First-principles data

- Sm3TaO7 (Ama2): r2SCAN meta-GGA hydrostatic piezoelectric strain constant 26.0 pC/N, lowest eigenvalue of the piezoelectric strain tensor d_3jk (field along polar axis 3) -8.2 pC/N, maximum shear piezoelectric coefficient 36.1 pC/N, maximum thickness-shear mode (TSM) coupling k² 19.1 %
- Be2TiO4 (P21212): r2SCAN meta-GGA hydrostatic piezoelectric strain constant 0.0 pC/N, maximum shear piezoelectric coefficient 23.5 pC/N, maximum thickness-shear mode (TSM) coupling k² 9.3 %
- KSrF3 (R3c, rhombohedral): r2SCAN meta-GGA hydrostatic piezoelectric strain constant 0.2 pC/N, lowest eigenvalue of the piezoelectric strain tensor d_3jk (field along polar axis 3) -3.1 pC/N, maximum shear piezoelectric coefficient 6.8 pC/N, maximum thickness-shear mode (TSM) coupling k² 1.2 %
- Li3Ba2F7 (P-42_1m, tetragonal): r2SCAN meta-GGA hydrostatic piezoelectric strain constant 0.0 pC/N, maximum shear piezoelectric coefficient 5.7 pC/N, maximum thickness-shear mode (TSM) coupling k² 1.0 %
- TiPN3 (Amm2, orthorhombic): r2SCAN meta-GGA hydrostatic piezoelectric strain constant 1.0 pC/N, lowest eigenvalue of the piezoelectric strain tensor d_3jk (field along polar axis 3) -2.8 pC/N, maximum shear piezoelectric coefficient 33.2 pC/N, maximum thickness-shear mode (TSM) coupling k² 13.5 %
- CsNbB2O6 (Cm, monoclinic): r2SCAN meta-GGA hydrostatic piezoelectric strain constant 13.7 pC/N, maximum shear piezoelectric coefficient 40.0 pC/N, maximum thickness-shear mode (TSM) coupling k² 22.6 %
- Li3NbS4 (P-43m, cubic): r2SCAN meta-GGA hydrostatic piezoelectric strain constant 0.0 pC/N, maximum shear piezoelectric coefficient 2.6 pC/N, maximum thickness-shear mode (TSM) coupling k² 0.1 %
- Sn3(PO4)F3 (R3, rhombohedral): r2SCAN meta-GGA hydrostatic piezoelectric strain constant 22.0 pC/N, maximum shear piezoelectric coefficient 79.9 pC/N, maximum thickness-shear mode (TSM) coupling k² 27.2 %
- Na2LiNb3O9 (P3c1, trigonal): r2SCAN meta-GGA hydrostatic piezoelectric strain constant 13.1 pC/N, lowest eigenvalue of the piezoelectric strain tensor d_3jk (field along polar axis 3) -0.2 pC/N, maximum shear piezoelectric coefficient 164.1 pC/N, maximum thickness-shear mode (TSM) coupling k² 66.5 %
- CaAlSiN3 (Cc): r2SCAN meta-GGA hydrostatic piezoelectric strain constant 0.6 pC/N, maximum shear piezoelectric coefficient 6.7 pC/N, maximum thickness-shear mode (TSM) coupling k² 4.3 %
- NaDyTi2O6 (Pmc2_1, orthorhombic): r2SCAN meta-GGA hydrostatic piezoelectric strain constant 17.9 pC/N, lowest eigenvalue of the piezoelectric strain tensor d_3jk (field along polar axis 3) -3.3 pC/N, maximum shear piezoelectric coefficient 56.9 pC/N, maximum thickness-shear mode (TSM) coupling k² 32.9 %
- Li2CdTiO4 (I-42m, tetragonal): r2SCAN meta-GGA hydrostatic piezoelectric strain constant 0.0 pC/N, maximum shear piezoelectric coefficient 22.2 pC/N, maximum thickness-shear mode (TSM) coupling k² 11.5 %
- LiNbWO6 (R3, rhombohedral): r2SCAN meta-GGA hydrostatic piezoelectric strain constant 10.3 pC/N, lowest eigenvalue of the piezoelectric strain tensor d_3jk (field along polar axis 3) 0.4 pC/N, maximum shear piezoelectric coefficient 201.1 pC/N, maximum thickness-shear mode (TSM) coupling k² 71.8 %
- Li2BaSiS4 (I-42m, tetragonal): r2SCAN meta-GGA hydrostatic piezoelectric strain constant 0.0 pC/N, maximum shear piezoelectric coefficient 10.3 pC/N, maximum thickness-shear mode (TSM) coupling k² 2.2 %
- macedonite (PbTiO3): r2SCAN meta-GGA hydrostatic piezoelectric strain constant 72.2 pC/N, lowest eigenvalue of the piezoelectric strain tensor d_3jk (field along polar axis 3) -16.6 pC/N, maximum shear piezoelectric coefficient 86.4 pC/N, maximum thickness-shear mode (TSM) coupling k² 29.4 %
- Ca2ScSbO6 (R3, rhombohedral): r2SCAN meta-GGA hydrostatic piezoelectric strain constant 15.2 pC/N, lowest eigenvalue of the piezoelectric strain tensor d_3jk (field along polar axis 3) -7.4 pC/N, maximum shear piezoelectric coefficient 28.1 pC/N, maximum thickness-shear mode (TSM) coupling k² 17.2 %